First-principles data

We ran r2SCAN+rVV10 on Sr+Ge co-substituted rocksalt AlN (cation-site fractions: 8.33% Sr, 8.33% Ge) (fully relaxed, single Al₄₀Sr₄Ge₄N₄₈ SQS) and found that its ECN of Al is 5.5, its d_mean(Al), bond length is 2.038 Å, its ECN of Ge is 5.3, its d_mean(Ge), bond length is 2.010 Å, its ECN of Sr is 6.0 and its d_mean(Sr), bond length is 2.336 Å.

We ran r2SCAN+rVV10 on zinc blende AlN co-doped with 12.5% Li and 25% Hf on the cation sites (fully relaxed, single Al₃₀Hf₁₂Li₆N₄₈ SQS) and found that its ECN of Al is 3.8, its d_mean(Al), bond length is 1.898 Å, its ECN of Li is 3.6, its d_mean(Li), bond length is 2.068 Å, its ECN of Hf is 3.9 and its d_mean(Hf), bond length is 2.039 Å.

When ZrO₂ + 12.5 at.% Al (cation basis), orthorhombic Pbca, antipolar, with 3.12% of O sites empty to balance the dopant charge (ε_xx = ε_yy = +2% referred to the polar phase's (111) plane, this phase's own lowest-energy orientation, one SQS realization, Zr₂₈Al₄O₆₂) is calculated with r2SCAN+rVV10 (remark: the antipolar phase is strongly distorted), the ECN of Al is 4.3, the d_mean(Al), bond length is 1.837 Å, the ECN of Zr is 6.6, the d_mean(Zr), bond length is 2.149 Å, the ECN of O is 3.1 and the d_mean(O), bond length is 2.096 Å.

We ran r2SCAN+rVV10 on zinc blende Al0.75Sc0.25N with Be on 2.08% of the cation sites and O on 2.08% of the anion sites (stress-free, one quasi-random Al35Sc12BeN47O cell) and found that its ECN of Al is 4.0, its d_mean(Al), bond length is 1.904 Å, its ECN of Sc is 4.0, its d_mean(Sc), bond length is 2.064 Å, its ECN of Be is 3.0 and its d_mean(Be), bond length is 1.719 Å.

We ran r2SCAN+rVV10 on rock salt AlN with As on 4.17% of the anion sites (fully relaxed Al₄₈N₄₆As₂ supercell) and found that its ECN of Al is 5.7, its d_mean(Al), bond length is 2.034 Å, its ECN of N is 5.8, its d_mean(N), bond length is 2.029 Å, its ECN of As is 6.0 and its d_mean(As), bond length is 2.268 Å.

When layered hexagonal AlN alloyed with Mg and Si (8.33% and 8.33% of the cation sublattice, respectively), flat layers imposed (epitaxial constraint: wurtzite-phase (0001), biaxial strain +1%, single quasirandom configuration, Al₄₀Mg₄Si₄N₄₈) is calculated with r2SCAN+rVV10, the ECN of Al is 3.8, the d_mean(Al), bond length is 1.850 Å, the ECN of Mg is 4.1, the d_mean(Mg), bond length is 1.962 Å, the ECN of Si is 3.7 and the d_mean(Si), bond length is 1.760 Å.